Crystal  Space group  System  Theory  Remark  Result
CoNiGe2  Pmc2_1, no. 26  -1% (100) biaxial strain  DFT-r2SCAN  -  average DOS within approximately ±0.2 eV of the Fermi level 0.242 states/eV per atom; elastic strain energy 1.647 meV/atom; mean in-plane stress σ∥ (positive = tensile) -2.320 GPa
TiCo  Pm-3m, no. 221  -  DFT-PBEsol  doubtful  average DOS within approximately ±0.2 eV of the Fermi level 1.122 states/eV per atom; Drude plasma energy ħω_p averaged over directions 5.445 eV; directionally averaged resistivity–mean free path product 6.517 10⁻¹⁶ Ω m²
gamma-TiCu  P4/nmm  -  DFT-PBEsol  -  average DOS within approximately ±0.2 eV of the Fermi level 0.625 states/eV per atom; Fermi-surface average of vF 3.766 10⁵ m/s
TaNbN  Cm, no. 8  -  LAK  -  average DOS within approximately ±0.2 eV of the Fermi level 0.330 states/eV per atom
WC-type VN  P-6m2, no. 187  -  AM05  doubtful  average DOS within approximately ±0.2 eV of the Fermi level 0.146 states/eV per atom
EuTe  Fm-3m  -  SCAN  doubtful  average DOS within approximately ±0.2 eV of the Fermi level 0.411 states/eV per atom; spin polarization ratio near the Fermi energy 94.57 %
LiTlGe  P63mc  -  DFT-PBE  -  average DOS within approximately ±0.2 eV of the Fermi level 0.178 states/eV per atom
Ti2WCN2  P3m1, no. 156  -  MS2  -  average DOS within approximately ±0.2 eV of the Fermi level 0.430 states/eV per atom
Li2MgIn  Fm-3m  -  rev-vdW-DF2  -  average DOS within approximately ±0.2 eV of the Fermi level 0.311 states/eV per atom; Fermi-surface average of vF 10.03 10⁵ m/s
SiPb  I-4m2, no. 119  -  DFT-PBE  -  average DOS within approximately ±0.2 eV of the Fermi level 0.491 states/eV per atom; Fermi-surface average of vF 11.31 10⁵ m/s
TiIr2Al  P4/mmm, no. 123  lattice parameters set to TiCo2Al values  DFT-PBE  -  average DOS within approximately ±0.2 eV of the Fermi level 0.808 states/eV per atom; Fermi-surface average of vF 3.149 10⁵ m/s; c11 599.1 GPa; c12 244.0 GPa; c13 445.9 GPa; c33 369.6 GPa
NbVO4  P-6m2, no. 187  -  PBE+D3(BJ)  -  average DOS within approximately ±0.2 eV of the Fermi level 0.483 states/eV per atom; maximum site-projected spin moment 0.611 μ_B